{"formula": "intermetallic Zr2V3Pt", "sg": "P63/mmc", "case": "(10-10) surface, 13.2 Å thick film", "xc": "r²SCAN", "work function φ [eV]": 3.63}
{"formula": "intermetallic CaRhSn2", "sg": "Cmcm", "case": "(001) surface, 7.5 Å thick film", "xc": "HSE06", "remark": "doubtful", "work function φ [eV]": 3.93}
{"formula": "MgAl2GeN4", "sg": "I-42m", "case": "(100) surface, 4.5 Å film", "xc": "PBEsol", "work function φ [eV]": 5.80}
{"formula": "intermetallic TiVAl2", "sg": "P4/mmm", "case": "(110) surface, 9.6 Å thick film", "xc": "HSE06", "work function φ [eV]": 4.10}
{"formula": "Fe4Co3Pd", "sg": "I41/amd", "case": "(110) surface, 10.2 Å film", "xc": "TM", "work function φ [eV]": 4.88}
{"formula": "NbPtGe (niobium platinum germanide)", "sg": "Pnma", "case": "(010) surface, 9.8 Å thick film", "xc": "PBEsol", "work function φ [eV]": 4.64}
{"formula": "TiCoNiCu", "case": "(110) film, about 8 Å thick, with Mo for the outermost Cu", "xc": "HSE06", "work function φ [eV]": 4.35}
{"formula": "intermetallic AuAg", "sg": "Pmma", "case": "(001) surface, 20.0 Å thick film", "xc": "OFR2", "work function φ [eV]": 4.88}
{"formula": "intermetallic V4W5", "sg": "I4/mmm", "case": "(110) surface, 13.0 Å thick film", "xc": "HSE06", "work function φ [eV]": 4.99}
{"formula": "intermetallic MgLaZn", "sg": "P-62m", "case": "(10-10) surface, 19.1 Å thick film", "xc": "PBEsol", "work function φ [eV]": 2.85}
{"formula": "intermetallic Ba2Pt3", "case": "(110)-oriented slab, ~7 Å thick, outermost Pt replaced by Ni", "xc": "r²SCAN", "work function φ [eV]": 2.76}
{"formula": "intermetallic SrCa2MgAu4", "sg": "R-3m", "case": "(10-10) surface, 5.7 Å thick film", "xc": "HSE06", "work function φ [eV]": 3.01}
{"formula": "Cr2TeO6", "case": "(001)-oriented slab, ~9 Å thick, outermost O replaced by S", "xc": "HSE12s", "remark": "doubtful", "work function φ [eV]": 6.38}
{"formula": "MnAsS4", "case": "neutral S-on-As antisite in a sheet, 36-atom cell", "xc": "LDA", "work function φ [eV]": 5.68}
{"formula": "V4N3 (vanadium nitride)", "case": "(100)-oriented slab, ~8 Å thick, outermost V replaced by Nb", "xc": "HSE06", "work function φ [eV]": 3.78}
{"formula": "intermetallic Ti5Zn2Al", "sg": "I4/mmm", "case": "(100) surface, 9.9 Å thick film", "xc": "r2SCAN+D3(BJ)", "work function φ [eV]": 3.95}
{"formula": "Y2PtTe (yttrium platinum telluride)", "sg": "R3m", "case": "(11-20) surface, 8.3 Å thick film", "xc": "MVS", "work function φ [eV]": 3.27}
{"formula": "intermetallic YScRuAg", "sg": "P4mm", "case": "(110) surface, 9.3 Å thick film", "xc": "r²SCAN", "work function φ [eV]": 3.66}
{"formula": "intermetallic Ru3Ga2Al", "sg": "Cmmm", "case": "(010) surface, 6.3 Å thick film", "xc": "TM", "work function φ [eV]": 4.67}
{"formula": "MgYRh4Sb2 (magnesium yttrium rhodium antimonide)", "sg": "R-3m", "case": "(11-20) surface, 4.4 Å thick film", "xc": "r²SCAN", "work function φ [eV]": 3.50}
{"formula": "intermetallic Sc3Rh", "sg": "Pnma", "case": "(100) surface, 9.8 Å thick film", "xc": "r²SCAN", "work function φ [eV]": 3.26}
{"formula": "intermetallic VIrCuGa", "case": "(110)-oriented slab, ~10 Å thick, outermost Cu replaced by Au", "xc": "r²SCAN", "remark": "doubtful: a missing or small moment may come from starting with too little spin, or none", "work function φ [eV]": 5.13}
{"formula": "intermetallic ZrRhAg2", "sg": "I4/mmm", "case": "(100) surface, 5.7 Å thick film", "xc": "HSEsol", "work function φ [eV]": 4.44}
{"formula": "HfTi2O (hafnium titanium oxide)", "sg": "Cmmm", "case": "(100) surface, 11.4 Å thick film", "xc": "HSE06", "work function φ [eV]": 4.04}